## Ag₂GeTe₃(010) in Cmc2₁, No. 36, slab thickness = 7.6 Å
r2SCAN meta-GGA results
ionization potential: 5.3 eV

## gallium trifluoride(101̄0) in R3̄c, No. 167, slab thickness = 7.2 Å
HSE06 hybrid DFT results
ionization potential: 11.4 eV

## AsLiSn(101̄1) in R3̄m, No. 166, slab thickness = 7.2 Å
DFT-LDA results
ionization potential: 3.7 eV

## AcClS(110) in F4̄3m, No. 216, slab thickness = 17.2 Å
DFT (PBEsol) results
ionization potential: 5.0 eV

## LuCuO3 in Pnma, (100) surface, 6.1 Å film
HSE12s+SOC results
ionization potential: 7.3 eV

## HfSr₂Te₄(010) in Pbam, No. 55, slab thickness = 19.7 Å
N12-SX results
ionization potential: 4.5 eV

## trirutile O₆Ta₂V(100), slab thickness = 4.8 Å
DFT (PBEsol) results
remark: not the ground state
ionization potential: 5.1 eV

## BiSb₂ScSe₆, two-dimensional structure
HSE06 hybrid DFT results
remark: doubtful
ionization potential: 5.7 eV

## BiCa₂LaO₆(112̄0) in R3̄, No. 148, slab thickness = 9.0 Å
PBEsol+D3(BJ) results
ionization potential: 5.4 eV

## AgBr₃(112̄0) in R3̄m, No. 166, slab thickness = 8.4 Å
SCAN results
ionization potential: 6.6 eV

## ordered In₀.₂Ga₀.₈As₀.₈Sb₀.₂(100) in Imm2, No. 44, slab thickness = 6.2 Å
N12 results
ionization potential: 4.5 eV

## indium(III) bromide in C2/m, No. 12, two-dimensional structure, 3 layers thick
HSE06+D3 results
ionization potential: 8.1 eV

## AsB₄P₃(112̄0) in P3m1, No. 156, slab thickness = 6.5 Å
optPBE-vdW results
ionization potential: 5.8 eV

## ClO₄PU(001) in Cmcm, No. 63, slab thickness = 7.0 Å
DFT (PBEsol) results
ionization potential: 4.6 eV

## AuCl₂K(100) in C2/m, No. 12, slab thickness = 12.2 Å
r2SCAN+SOC results
ionization potential: 6.2 eV

## As₂K₂Pt(100) in Cmcm, No. 63, slab thickness = 12.6 Å
HSE06 hybrid DFT results
ionization potential: 2.6 eV